DFT results

At the HSE06 level, CsK2OCl (P4/mbm) shows a calculated bandgap of 1.9 eV.